Simulation summary

| Compound | Symmetry | Theory | Result | measured |
|---|---|---|---|---|
| Zr2Sc | #191 | PBEsol | density 5.69 g/cm³; energy above competing phases -3 meV/atom; states at Fermi level 1.08 per eV per atom | - |
| ZnSc8Ti9N18 | C2/m | r²SCAN | density 4.98 g/cm³; energy above competing phases 36 meV/atom; cohesive energy 6.43 eV/atom; states at Fermi level 0.29 per eV per atom | - |
| W2Si3O12 | P1 | r²SCAN | density 4.31 g/cm³; energy above competing phases 31 meV/atom; cohesive energy 6.42 eV/atom | - |
| Pd2PbBi4 | I4/mmm | optB86b-vdW | density 11.67 g/cm³; energy above competing phases 34 meV/atom; states at Fermi level 0.43 per eV per atom | - |
| AlGaHgGeAs4 | #16 | r²SCAN | density 5.77 g/cm³; energy above competing phases 78 meV/atom; cohesive energy 3.00 eV/atom | - |
| Hf2TiO6 | Pbcn | r²SCAN | density 8.08 g/cm³; energy above competing phases 22 meV/atom; cohesive energy 7.45 eV/atom | - |
| HfB2O5 | #141 | r²SCAN | density 5.34 g/cm³; energy above competing phases 92 meV/atom; cohesive energy 7.05 eV/atom | - |
| Nb2Fe2Pb3BaO12 | #102 | r2SCAN+U | density 7.70 g/cm³ | - |
| Mo2RuTe4 | #2 | r2SCAN+rVV10 | density 7.57 g/cm³; energy above competing phases -31 meV/atom; cohesive energy 4.46 eV/atom | - |
| Zn15Mg2K2 | #166 | r²SCAN | density 5.58 g/cm³; energy above competing phases 107 meV/atom; cohesive energy 1.44 eV/atom; states at Fermi level 0.34 per eV per atom | - |
| MoRhO4 | #65 | r2SCAN+U | density 6.70 g/cm³; energy above competing phases -12 meV/atom; states at Fermi level 0.13 per eV per atom | - |
| Ti2N | Fd-3m | r²SCAN | density 4.92 g/cm³; energy above competing phases 90 meV/atom; cohesive energy 6.09 eV/atom; states at Fermi level 0.76 per eV per atom | Ti2N (P42/mnm): density 4.913 g/cm³ (X-ray density) |
| CrScMgS4 | #74 | r²SCAN | density 2.93 g/cm³; energy above competing phases 27 meV/atom; cohesive energy 4.63 eV/atom | - |
| Li2BC | #160 | PBEsol | density 1.55 g/cm³; energy above competing phases -1 meV/atom; states at Fermi level 0.15 per eV per atom | - |
| Cs5NiO2(O2)2 | P-1 | r2SCAN+U | density 4.54 g/cm³; energy above competing phases 30 meV/atom | - |
| Au4Sc3Li | #229 | PBEsol | density 10.65 g/cm³; states at Fermi level 0.70 per eV per atom | - |
| Be2CsI5 | #157 | r²SCAN | density 4.25 g/cm³; energy above competing phases 6 meV/atom; cohesive energy 2.79 eV/atom | - |
| MoBS | #164 | r²SCAN | density 5.56 g/cm³; cohesive energy 5.52 eV/atom; states at Fermi level 0.231 per eV per atom | - |
| MgTe3 | Cmcm | HSEsol | density 5.34 g/cm³; energy above competing phases 213 meV/atom | - |
| BeB2S4 | #82 | r²SCAN | density 2.66 g/cm³; energy above competing phases 35 meV/atom; cohesive energy 4.67 eV/atom | - |
| In2ZnNF5 | #31 | r2SCAN+rVV10 | density 5.66 g/cm³; energy above competing phases 114 meV/atom; cohesive energy 3.86 eV/atom | - |
| NiMgF6 | #148 | r²SCAN | density 3.73 g/cm³; energy above competing phases -83 meV/atom; cohesive energy 3.96 eV/atom | - |
| Ru2YSb | #225 | r²SCAN | density 9.78 g/cm³; energy above competing phases 243 meV/atom; cohesive energy 5.27 eV/atom | - |
| BeTm2B3C2 | #26 | r²SCAN | density 7.85 g/cm³; energy above competing phases 28 meV/atom; states at Fermi level 0.16 per eV per atom | - |
| Ca2O2F2 | #194 | r2SCAN+rVV10 | density 3.08 g/cm³; energy above competing phases 87 meV/atom; cohesive energy 5.15 eV/atom | - |
| AlCr12Rh7O48 | R3 | r2SCAN+U | density 3.60 g/cm³; energy above competing phases 35 meV/atom | - |
| AlCrO4H2 | #6 | r2SCAN+U | density 4.05 g/cm³; energy above competing phases 19 meV/atom | - |
| Ru7Pa4As6 | #229 | r²SCAN | density 11.89 g/cm³; energy above competing phases -82 meV/atom; cohesive energy 5.91 eV/atom; states at Fermi level 0.66 per eV per atom | - |
| Sc8C3P4 | R-3m | r²SCAN | density 3.41 g/cm³; energy above competing phases 184 meV/atom; cohesive energy 5.60 eV/atom; states at Fermi level 0.26 per eV per atom | - |
| Li3PbBi3ZnCl16 | P2 | r2SCAN+rVV10 | density 4.05 g/cm³; energy above competing phases 40 meV/atom; cohesive energy 3.04 eV/atom | - |
| NaBaAg | Cmcm | r²SCAN | density 3.93 g/cm³; energy above competing phases 7 meV/atom; cohesive energy 2.16 eV/atom; states at Fermi level 0.74 per eV per atom | - |
| Ag2YLi2Te4 | #164 | optB86b-vdW | density 5.89 g/cm³; energy above competing phases 42 meV/atom; states at Fermi level 0.40 per eV per atom | - |